Calculated properties

crystal & system & method & remark & initial-state contribution to the O 1s binding energy shift from the average over O atoms in the defect-free film [eV] & initial-state ΔBE(O 1s) vs. the same atom without the defect [eV] \\
\hline
am-InGaZnO$_4$ & O atom (bonded to 2 In and 2 Zn; 3.82 Å from the defect) at an O vacancy holding one H (charge -1; as H on metal; the missing O was bonded to 1 In, 1 Ga and 2 Zn; nearest metals Ga at 2.0 Å, In at 2.1 Å, Zn at 2.3 Å, Zn at 2.4 Å and In at 3.6 Å) & DFT (r2SCAN) & not checked against measurements; a learned potential made the glass; it may ionize in a larger cell; metals trap two of the electrons, and in HSE06 such forms are almost never as stable as charge +1; without the cell's charged background, about 0.2 eV higher per unit of positive charge; with the core hole its sign may differ & -0.22 & -0.42 \\